Compound  Space group  System  Functional  Remark  net reaction energy per atom removed [eV]
amorphous HfF$_{4}$ (a-HfF$_{4}$)  -  reaction Hf* + 4 F* + 2 HBr(g) → Hf vacancy + HfF2Br2(g) + 2 HF(g) at a top Hf atom (originally bonded to 6 F), A = 1.39 nm² per surface cell  ωB97M-V//r²SCAN+rVV10  r2SCAN+rVV10 missed its lab check on which materials etch; one site of one small amorphous model  3.42
LaCl$_{3}$ (bulk)  P63/m  etch reaction LaCl3(s) + PMe3(g) → LaCl3(PMe3)(g)  ωB97M-V//r²SCAN+rVV10  only r2SCAN+rVV10 has a lab check's verdict  2.55
bulk SnF4  I4/mmm  etch reaction SnF4(s) + 3 CH4(g) → SnF(CH3)3(g) + 3 HF(g)  rev-vdW-DF2//r²SCAN+rVV10  only r2SCAN+rVV10 has a lab check's verdict  3.38
surface-fluorinated wurtzite ZnO(10$\bar{1}$0), θ(F) = 11.9 nm⁻²  -  reaction Zn* + 2 F* + PMe3(g) → Zn vacancy + ZnF2(PMe3)(g) at a top Zn atom (originally bonded to 4 F and 1 O), A = 1.34 nm² per surface cell  HSE06-D3(BJ)//r²SCAN+rVV10  not checked against measurements; the surface is metastable, as it has a lower form  1.53